First-principles data

monoclinic Hg2S2SeZn [C2]
functional: rev-vdW-DF2
effective mass of electrons: 0.66 m₀

C18H4F4N4S4 [P-1], at 2 GPa
functional: rVV10
remark: doubtful
effective mass of electrons: 1.53 m₀